| formula | space group | functional | remark | mixing energy relative to Ra$_2$AsI and Ba$_2$AsI in the R$\bar{3}$m structure [meV per atom] |
|---|---|---|---|---|
| triclinic Ba$_2$Ra$_4$As$_3$I$_3$ | P$\bar{1}$ | r²SCAN+SOC | doubtful: it includes the strain energy of another functional's geometry | 2.418 |